Within HSE06 ΔSCF on r²SCAN+rVV10 geometries, a clean (-111)-oriented monoclinic HfO2 surface (remark: its lab check passed, but had no case like this; its calibration, in a metal, may not carry over) is found to have a Hf 4f7/2 binding energy (interior line, about 4 Å deep, referenced to the vacuum level, calibrated to one measured line) of 21.54 eV.